Calculated properties

rhombohedral cadmium chloride in R-3m by BLYP (remark: it relaxed far from the starting structure; the highest of several in any direction) => LO phonon at Γ 211 cm⁻¹
alpha-gallium nitride by PBE0 (remark: the highest of several in any direction) => LO phonon at Γ 755 cm⁻¹; vs expt.: zone-centre LO phonon = 742 cm⁻¹ (wurtzite, 298 K, E1, Raman)
scheelite-type barium tungstate in I41/a by revPBE+D3 (remark: the highest of several in any direction) => LO phonon at Γ 874 cm⁻¹
rock salt cadmium oxide by optB88-vdW (remark: the same as its TO mode, since it is a metal in this method) => LO phonon at Γ 247 cm⁻¹; vs expt.: zone-centre LO phonon = 65.5 meV
wakefieldite (yttrium orthovanadate) by revPBE+D3 (remark: the highest of several in any direction) => LO phonon at Γ 940 cm⁻¹
orthorhombic YFeO3 in Pnma by r2SCAN+U (remark: the highest of several in any direction; with HSE06's ε∞) => LO phonon at Γ 673 cm⁻¹
orthorhombic antimony selenoiodide in Pnma by r2SCAN+D3 (remark: the highest of several in any direction) => LO phonon at Γ 224 cm⁻¹
osbornite (titanium nitride) by OFR2 (remark: the same as its TO mode, since it is a metal in this method) => LO phonon at Γ 532 cm⁻¹